Within hybrid DFT (HSE06), Rb3Ca2VMo2O12 (space group C2/c) (temperature: 300) is found to have a lattice thermal conductivity along c at 300 K by the Boltzmann equation in HSE06 of 0.60 W/(m K).